| compound | symmetry | case | functional | remark | result |
|---|---|---|---|---|---|
| orthorhombic TaLaO₄ | - | +2% [010] uniaxial strain | CAM-B3LYP | - | calculated E_gap 8.1 eV |
| RhNa₂ | #225 | - | DFT (r2SCAN) | - | total magnetic moment per atom 0.3 μB per atom |
| BaYAg4 | C2/m | - | DFT (r2SCAN) | doubtful: two programs disagree under PBEsol | cell parameter along the b axis 8.656 Å; c-axis lattice parameter 4.460 Å |
| HfNbN2 | P-3m1 | 2 + 2 superlattice | PBEsol+DMFT | - | maximum PM-phase persistent d-shell moment 0.000 Bohr magnetons; max. instantaneous d moment 1.573 Bohr magnetons; mass enhancement m*/m 1.034 |